hybrid DFT (HSE06) predicts that barite-type plumbous sulfate has a net magnetization of 0.00 Bohr magnetons per atom.

r²SCAN+rVV10 predicts that K2NaPtGe4 (potassium sodium platinum germanide) in Pmmn, #59 has a net magnetization of 0.00 Bohr magnetons per atom.

DFT (r2SCAN) predicts that CaMgPt2 in P63/mmc has a net magnetization of 0.00 Bohr magnetons per atom.

r²SCAN+rVV10 gives TaTe4 in P4/mcc a net magnetization of 0.00 Bohr magnetons per atom.

r²SCAN+rVV10 predicts that NaAlI4 (sodium aluminum iodide) in I41/a, #88 has a net magnetization of 0.00 Bohr magnetons per atom.

r²SCAN+rVV10 gives M-yttrium orthoniobate a net magnetization of 0.00 Bohr magnetons per atom.

DFT (r2SCAN) gives ErNb4C5 (erbium niobium carbide) in P-1, #2 (remark: 4f moments left out) a net magnetization of 0.00 Bohr magnetons per atom.

r²SCAN+rVV10 gives La2Cu2I (lanthanum copper iodide) in P-6m2, #187 a net magnetization of 0.00 Bohr magnetons per atom.

DFT (r2SCAN) gives K3Be2(N3)N2 in Aea2 a net magnetization of 0.00 Bohr magnetons per atom.

DFT (r2SCAN) gives MgZrGe in Pnma a net magnetization of 0.00 Bohr magnetons per atom.

DFT (r2SCAN) predicts that PdGe2 (palladium germanide) in Cmce, #64 has a net magnetization of 0.00 Bohr magnetons per atom.

DFT (r2SCAN) gives RaCaH3 (radium calcium hydride) in Pm-3m, #221 a net magnetization of 0.00 Bohr magnetons per atom.

r²SCAN+rVV10 predicts that In2ZrBr6 (indium zirconium bromide) in P4/mnc, #128 has a net magnetization of 0.00 Bohr magnetons per atom.

r²SCAN+rVV10 predicts that CdSiP2 (cadmium silicon diphosphide) in I-42d, #122 has a net magnetization of 0.00 Bohr magnetons per atom.

DFT (r2SCAN) predicts that F11 H1 Hf3 in P1, #1 has a net magnetization of 0.00 Bohr magnetons per atom.

DFT (r2SCAN) predicts that NaTl2F3 (sodium thallium fluoride) in I4/mmm, #139 has a net magnetization of 0.00 Bohr magnetons per atom.